Calculated properties

According to HSE06 on r²SCAN geometries, In-site-doped InSb (F-43m) with 4.5×10²⁰ B atoms per cm³ (3.12% of that sublattice) (periodic doping, neutral charge state, lattice vectors held at pristine r2SCAN+rVV10 values, SOC off) (remark: not checked against measurements) has an electron–dopant scattering potential (rms matrix element × cell volume) for states 0.83 Å⁻¹ apart and 0.74 eV from the band edge of 230 eV Å³.